Computed values

Within SG4, Mg2CdZnS4 (space group R3m) is found to have a formation energy of -0.9 eV/atom.